Sr8Sb5Br (I-4) / r2SCAN+rVV10 / bulk modulus K 34 GPa